Calculated properties

Within r²SCAN ΔSCF on r²SCAN+rVV10 geometries, a surface Ir atom (bonded to O and 9 Ir, and to N of the adsorbate; 1.0 Å below the adsorbate-free surface's top heavy atom) beside intact adsorbed NH2 on 0.25 ML O(fcc)/Ir(111)-(2×2) (coverage 0.98 per nm²) is found to have an Ir 4f7/2 core-level binding energy relative to EF (calibrated against one experimental peak) of 60.96 eV, a XPS chemical shift of Ir 4f7/2 from the substrate component of 0.15 eV, an initial-state part of BE(Ir 4f7/2) − BE(substrate Ir 4f7/2) of 0.07 eV and a final-state (screening) contribution to the Ir 4f7/2 binding energy shift from the substrate line of 0.08 eV.
the reaction CFO* → CO* + F* on Mo(110) was studied in RPBE//rev-vdW-DF2 (remark: not checked against measurements), where its surface reaction energy ΔE, each adsorbate in its own cell equals -1.35 eV.
LaIr₃ (R3̄m) (r2SCAN structure) was studied in HSE06 + Boltzmann transport with a constant relaxation time (remark: the same calculation in r2SCAN missed its lab check on Hall coefficients for a constant mean free path), where its ordinary low-field Hall coefficient RH for B ∥ a at 295 K (negative for electrons) equals 3.79 ×10⁻¹⁰ m³/C, its RH (ordinary, B → 0, B ∥ c, T = 295 K, negative if electron-like) equals 2.58 ×10⁻¹⁰ m³/C and its directionally averaged low-field Hall coefficient R0 at T = 295 K equals 3.38 ×10⁻¹⁰ m³/C.
The band of the bend of NH bonded to two Si (one mode per cell) at the reacting site after the step N-MoF5* + NH3 → N-MoF4(NH2)* + HF (earlier: MoF6 binds at N-H and loses F as HF; one surface proton had also moved) on (0001) surface of β-Si₃N₄ bearing 6.0 NH₂ and 6.0 NH per square nanometer (1.5 nm² cell) was studied in rev-vdW-DF2 (remark: not checked against measurements; the product may have lower forms), where its per-cell infrared absorption intensity for light polarized normal to the surface equals 3.2 km/mol.
Within scalar-relativistic r²SCAN, an isolated neutral Br–Ta atom pair (lowest electronic state found, spin-unrestricted) (remark: spin-contaminated, so the true ground state's may differ) is found to have a number of spin-up minus spin-down electrons with the atoms 1.3 Å apart of 0.00, a number of spin-up minus spin-down electrons with the atoms 1.4 Å apart of 0.00, a number of spin-up minus spin-down electrons with the atoms 1.5 Å apart of 0.00, a number of spin-up minus spin-down electrons with the atoms 1.6 Å apart of 0.00 and a number of spin-up minus spin-down electrons with the atoms 1.8 Å apart of 0.00.
An O atom (bonded to 2 In and 2 Ga; 3.30 Å from the defect) at an O vacancy holding two H (charge +2; as one H on metal and a hydroxyl; the missing O was bonded to 1 In, 1 Ga and 2 Zn; nearest metals Ga at 1.8 Å, Zn at 2.1 Å, In at 2.3 Å, Zn at 2.5 Å and Zn at 3.3 Å) in melt-quenched amorphous InGaZnO₄ (quench rate 270 K/ps) was studied in HSE06 on r²SCAN geometries (remark: such values missed their lab check; a learned potential made the glass), where its ¹⁷O quadrupole coupling C_Q (eQV_zz/h) equals 2.68 MHz.
an MFM capacitor of P4mm-phase BaTiO₃ (001) with its O-terminated RuO₂(110) top and bottom electrodes shorted (11 cation planes thick, ending in TiO2, rutile RuO2 strained to fit the film, abrupt single-domain model, at the interface that the polarization points toward) was studied in r²SCAN+rVV10 (remark: not checked against measurements), where its interfacial Ti–O contact density (Ti in the film, O in the electrode) equals 5.1 per nm², its minimum Ti(film)–O(electrode) interatomic distance d_min equals 1.85 Å, its mean contact distance d(Ti_film–O_electrode) equals 1.85 Å, its interfacial O–Ru contact density (O in the film, Ru in the electrode) equals 5.1 per nm², its minimum O(film)–Ru(electrode) interatomic distance d_min equals 2.00 Å and its mean contact distance d(O_film–Ru_electrode) equals 2.02 Å.
atomic O on the bare (001) surface of monoclinic ZrO₂ (coverage 0.93 per nm²) was studied in r²SCAN+rVV10 (remark: not checked against measurements; the surface is metastable, as it has a lower form), where its E_ads (negative for stable adsorption) equals -3.00 eV and its ΔE_ads relative to ½ O₂(g) equals -0.17 eV.